Computed values

At the LDA on r2SCAN+rVV10 geometries level, a freestanding ZrO2 membrane with (100) faces and 6 cation layers, derived from the polar oIII polymorph (Pca2_1) (polar axis c, 1×2 cell, bare, doped with 1 Ge for Zr per 51 Å² cell, dopants in the middle layers) (remark: not checked against measurements; includes the doped film's leaving its phase) shows a Ge dopant formation energy with rutile GeO2 as source and monoclinic ZrO2 as sink of -0.208 eV per Ge and a magnitude of the dopant-induced change in the vacuum potential step across the slab of 0.02 eV.

According to r2SCAN on r2SCAN+rVV10 geometries, an unsupported (101) nanosheet comprising 6 cationic layers of t-Hf0.5Zr0.5O2 (P42/nmc) (indexed on a 3.6 × 3.6 × 5.2 Å cell, Hf and Zr in alternate planes, bare, doped with 1 Ge for Hf per 45 Å² cell, dopants in the middle layers) (remark: not checked against measurements) has a Ge dopant formation energy with rutile GeO2 as source and monoclinic HfO2 as sink of 0.109 eV per Ge and a magnitude of the dopant-induced change in the vacuum potential step across the slab of 0.03 eV.